Computed values

| Formula | System | Theory | Remark | Ti 2p BE shift vs. the same atom without the defect [eV] |
|---|---|---|---|---|
| amorphous HfO₂ film with TiN(001) top and bottom electrodes and 5.2 × 10¹⁴ cm⁻² of extra oxygen | Ti atom (bonded to 5 O at 1.86 to 2.17 Å and 1 N at 2.24 Å; 4.7 Å from the defect's centre; 2.2 Å into the amorphous HfO2 from the electrode's outer plane) at F on N's site (in the electrode's outer plane) in a stack | r2SCAN ΔSCF | atoms' shifts narrowly missed their lab check; one small model of the interface; the stack has a lower, rebuilt form; includes a wider rearrangement of the stack; atoms move off their sites; a final state screened by an electron from the metal, up to 1 eV under the poorly screened one | 0.47 |